Simulation summary

Formula	Symmetry	System	Method	Remark	Result
NiPt₇Sn	Imm2, No. 44	-	DFT-PBEsol	-	formation energy -0.16 eV per atom
SrYAgSe₃	Cmcm, No. 63	+0.5% biaxial strain parallel to (100)	DFT-PBEsol	-	volume 24.8 Å³ per atom
InS	P3̄m1, No. 164	-	rev-vdW-DF2	-	bulk modulus 29 GPa
B₄N₂AsSb	P4̄m2, No. 115	-	DFT (r2SCAN)	-	volume 10.5 Å³ per atom
LuSb₂O₄Cl	P4/mmm, No. 123	-	DFT-PBEsol	-	electron effective mass 0.25 electron masses
Sb₄As₂TeS₃	Cm, No. 8	ε_[010] = -0.8%, uniaxial	vdW-DF-C09	doubtful: the gap is so narrow that the bands may be crossed or inverted	calculated smallest direct gap 0.144 eV
Fe₇Ni	Pmmm, No. 47	-1.5% biaxial strain parallel to (001)	DFT (r2SCAN)	-	lattice constant a 2.808 Å; lattice constant b 3.985 Å; lattice constant c 8.166 Å; density 8.170 g/cm³; mean distance to the nearest neighbour 2.437 Å; shortest distance from Ni to its first shell of neighbours 2.437 Å
CoPS₃	C2/m, No. 12	-	r2SCAN+rVV10	-	density of states within about 0.2 eV of the Fermi level 0.529 states/eV per atom
VMoNi8	P4/m	+0.8% uniaxial strain along [100]	PET-OMat-S (machine-learned potential)	-	volume 11.4 Å³ per atom
La₄AsP₂Se	P2/m, No. 10	-	WC	-	density of states within about 0.2 eV of the Fermi level 0.292 states/eV per atom
MgCd2ZnSe4	P-42m	-	hybrid DFT (HSE06)	-	calculated smallest direct gap 2.123 eV; hole mass (harmonic mean over directions) 0.351 m_e
CsRb₃Mn₂Sb₄	Amm2, No. 38	-	DFT-PBEsol	doubtful	density of states within about 0.2 eV of the Fermi level 0.555 states/eV per atom